Compound	Space group	Case	Method	Work function φ [eV]
(010) PtIrO$_{4}$ surface	No. 65	-	DFT (r2SCAN)	6.68
Ti2SnSeS4	P21/c	(100) surface	r2SCAN+rVV10	5.84
(0001) O3-NaTiO$_{2}$ surface	No. 166	-	DFT (LDA)	3.03
(0001) K$_{3}$Ti$_{8}$O$_{8}$N$_{4}$ surface	No. 164	-	DFT (r2SCAN)	2.38
(0001) CsTi$_{3}$GaSb$_{4}$ surface	No. 191	-	r2SCAN+rVV10	2.59
Ac3O4	P-3m1	(0001) surface	DFT (r2SCAN)	3.31
(112) W$_{2}$FeOsGe$_{2}$ surface	No. 115	NSP calculation	DFT (r2SCAN)	4.64
(114) Mn$_{5}$Ga$_{2}$Al surface	No. 139	-	DFT (r2SCAN)	4.52